Computed values

- a free-standing (001) film of 6 cation layers cut from polar orthorhombic (Pca21) HfO2, polar axis c, 1×2 cell, with 2 × (OH⁻ added on the positive face and H⁺ added on the negative face), doped with 1 Ca for Hf and 1 O vacancy per 52 Å² cell, dopants in the middle layers: r2SCAN+rVV10 (remark: not checked against measurements; includes a lasting rearrangement of the host; includes a rearrangement of a face) solution energy per calcium atom from rock-salt CaO, releasing monoclinic HfO2 -0.030 eV per Ca
- vacuum-separated Hf0.5Zr0.5O2 (-111) slab containing 6 cation layers and constructed from the monoclinic structure (space group P21/c), Hf/Zr alternate-plane ordering, clean, 1 Ca-for-Hf substitution and 1 V_O per 44 Å² surface unit cell, dopants in the subsurface cation plane (second from the surface): LDA on r2SCAN+rVV10 geometries (remark: not checked against measurements; includes a move of the O vacancy to the surface) solution energy per calcium atom from rock-salt CaO, releasing monoclinic HfO2 0.455 eV per Ca, doping-induced change in the vacuum level difference (dopant-side surface minus opposite surface) -0.68 eV